DFT-r2SCAN predicts that PbFCl-type praseodymium oxide chloride(001) surface (P4/nmm) (terminated by Cl over Pr, from the bulk band edges) (remark: 4f levels left out) has a valence band maximum below the vacuum level of 7.45 eV. DFT-HSE06 predicts that AgNi(CO3)2(110) surface (C2/c) (terminated by a half layer of O over a half layer of O and C, from the bulk band edges) has a valence band maximum below the vacuum level of 7.96 eV. DFT-HSE06 predicts that In2AlAs3(001) surface (I-4m2) (terminated by a half layer of In over As and In, from the bulk band edges) has a valence band maximum below the vacuum level of 4.84 eV. r2SCAN+rVV10 predicts that SnSb2Te4(0001) surface (R-3m) (terminated by Te over Sb, from the bulk band edges) has a valence band maximum below the vacuum level of 4.62 eV. DFT-r2SCAN predicts that the (011) surface of Sr2InIrO6 (P21/c) (ending in 2 In over O, from the bulk band edges) has a valence band maximum below the vacuum level of 4.84 eV. DFT-HSE06 gives Sr4AlTaO8(101) surface (Cmmm) (terminated by Sr4AlTaO8 over Sr4AlTaO8, from the bulk band edges) a valence band maximum below the vacuum level of 5.16 eV. DFT-HSE06 gives Mg6MnO8(100) surface (Fm-3m) (terminated by O over Mg4O2, from the bulk band edges) a valence band maximum below the vacuum level of 6.57 eV. DFT-HSE06 predicts that MgMn(CO3)2(01-12) surface (R-3) (terminated by a half layer of C2O2 over 2 O, from the bulk band edges) has a valence band maximum below the vacuum level of 7.94 eV. DFT-HSE06 gives the (110) surface of Ca2Ni3O8 (C2/m) (ending in O over O and Ca, from the bulk band edges) a valence band maximum below the vacuum level of 6.64 eV. DFT-r2SCAN gives the (101) surface of Cu2InGaSe4 (I-4) (ending in Cu over Se, from the bulk band edges) a valence band maximum below the vacuum level of 5.04 eV. DFT-r2SCAN predicts that Ba2Ta6O15(TeO3)2(001) surface (C2/m) (terminated by a half layer of O over Ba, from the bulk band edges) has a valence band maximum below the vacuum level of 5.99 eV. DFT-HSE06 gives orthorhombic lithium titanium oxyphosphate(010) surface (terminated by a half layer of Li over O, from the bulk band edges) a valence band maximum below the vacuum level of 7.77 eV. DFT-HSE06 gives BiCrO4F(001) surface (C2/m) (terminated by O over CrO, from the bulk band edges) a valence band maximum below the vacuum level of 9.15 eV. r2SCAN+rVV10 gives the (101) surface of C20H28N8Na2NiO6 (P-1) (ending in 2 H over C2NH2 (out of C4ONH5), NH2, C, H, C, NH2, C2OH3 (out of C4ONH5), C2N, C2OH and O, from the bulk band edges) a valence band maximum below the vacuum level of 4.73 eV. r2SCAN+rVV10 gives tellurium(IV) oxide(-111) surface (P-1) (terminated by O over O and TeO2, from the bulk band edges) a valence band maximum below the vacuum level of 6.02 eV. r2SCAN+rVV10 gives HgCdSe2(11-3) surface (Cm) (terminated by HgCdSe2 over HgCdSe2, from the bulk band edges) a valence band maximum below the vacuum level of 5.71 eV. r2SCAN+U predicts that RbCrV2O7(100) surface (P2/c) (terminated by a half layer of Rb over O, from the bulk band edges) has a valence band maximum below the vacuum level of 3.95 eV. DFT-HSE06 predicts that dolomite-type CaCo(CO3)2(01-12) surface (terminated by a half layer of O over C, O, a half layer of O and CaCo, from the bulk band edges) has a valence band maximum below the vacuum level of 7.69 eV. DFT-HSE06 gives AgAsSeO6(10-10) surface (P312) (terminated by AgO2 over As, from the bulk band edges) a valence band maximum below the vacuum level of 7.92 eV. r2SCAN+rVV10 predicts that InGaAlSb3(001) surface (Imm2) (terminated by In over Sb and Al, from the bulk band edges) has a valence band maximum below the vacuum level of 4.19 eV. DFT-HSE06 predicts that Rb2SnTe5(100) surface (I4/mcm) (terminated by 2 Te over Rb2SnTe, from the bulk band edges) has a valence band maximum below the vacuum level of 5.11 eV. DFT-r2SCAN predicts that RbK2PdF5(110) surface (P4/mbm) (terminated by a half layer of Rb2F2 over K, from the bulk band edges) has a valence band maximum below the vacuum level of 5.62 eV. DFT-r2SCAN predicts that lead(II) titanate(110) surface (P2/c) (terminated by O over PbTi, from the bulk band edges) has a valence band maximum below the vacuum level of 6.37 eV. Measurements on PbTiO3 (P4mm) find an ionisation energy of 6.9 eV (valence band maximum relative to vacuum). DFT-r2SCAN predicts that the (110) surface of pyrite-type ZnSe2 (Pa-3) (ending in Se over Zn2Se2, from the bulk band edges) has a valence band maximum below the vacuum level of 5.20 eV.